Compound  System  Theory  Remark  Result
hydrogenated amorphous SiC with 42 atomic percent hydrogen (simulated as Si40C44H60)  reaction Si-Si + HCl → Si-Cl + H-Si of one molecule with one Si-Si bond, at one 2.28 Å bond picked for a low transition state, with the attacked Si bonded to 2 C and 2 Si, and the leaving Si to 3 C and 1 Si at angles of 103°, 112° and 117° to the bond, in the product  r2SCAN+rVV10  the glass is a bond-switching model; other bonds change too  Si(attacked)–Si(leaving) distance 2.83 Å; distance of the molecule's chlorine atom from the attacked silicon atom 2.67 Å; distance of the transferred hydrogen atom from the molecule's chlorine atom 2.45 Å; distance between the leaving-group silicon and the transferring hydrogen 1.55 Å
silicon-rich hydrogenated amorphous silicon nitride (SiN:H) with 13% H (modelled as Si52N56H16)  reaction Si-Si + H2O → Si-OH + H-Si of one molecule with one Si-Si bond, at one 2.34 Å bond picked as typical, with the attacked Si bonded to 3 N and 1 Si, and the leaving Si to 2 N and 2 Si at angles of 98°, 118° and 121° to the bond, with the molecule beside it, before it reacts  r2SCAN+rVV10  the glass is a bond-switching model  Si(attacked)–Si(leaving) distance 2.35 Å; distance of the molecule's oxygen atom from the attacked silicon atom 2.83 Å; distance of the transferred hydrogen atom from the molecule's oxygen atom 0.97 Å; distance between the leaving-group silicon and the transferring hydrogen 2.97 Å
amorphous SiO_x (x = 1.75) in a supercell of composition Si40O70  reaction Si-Si + HF → Si-F + H-Si of one molecule with one Si-Si bond, at one 2.35 Å bond picked for a low product, with the attacked Si bonded to 3 O and 1 Si, and the leaving Si to 3 O and 1 Si at angles of 106°, 111° and 113° to the bond, in the product  r2SCAN+rVV10  the glass is a bond-switching model  Si(attacked)–Si(leaving) distance 3.94 Å; distance of the molecule's fluorine atom from the attacked silicon atom 1.58 Å; distance of the transferred hydrogen atom from the molecule's fluorine atom 4.32 Å; distance between the leaving-group silicon and the transferring hydrogen 1.47 Å
amorphous SiO_x (x = 1.5) in a supercell of composition Si44O66  reaction Si-Si + NH3 → Si-NH2 + H-Si of one molecule with one Si-Si bond, at one 2.29 Å bond picked as typical, with the attacked Si bonded to 2 O and 2 Si, and the leaving Si to 1 O and 3 Si at angles of 101°, 104° and 110° to the bond, in the product  r2SCAN+rVV10  the glass is a bond-switching model  Si(attacked)–Si(leaving) distance 3.46 Å; distance of the molecule's nitrogen atom from the attacked silicon atom 1.72 Å; distance of the transferred hydrogen atom from the molecule's nitrogen atom 4.20 Å; distance between the leaving-group silicon and the transferring hydrogen 1.50 Å
hydrogenated a-Si containing 10 atomic percent hydrogen (represented by H12Si108)  reaction Si-Si + H2O → Si-OH + H-Si of one molecule with one Si-Si bond, at one 2.45 Å bond picked for a low transition state, with the attacked Si bonded to 1 H and 3 Si, and the leaving Si to 4 Si at angles of 109°, 119° and 122° to the bond, with the molecule beside it, before it reacts  r2SCAN+rVV10  a learned potential made the glass  Si(attacked)–Si(leaving) distance 2.45 Å; distance of the molecule's oxygen atom from the attacked silicon atom 3.83 Å; distance of the transferred hydrogen atom from the molecule's oxygen atom 0.97 Å; distance between the leaving-group silicon and the transferring hydrogen 6.50 Å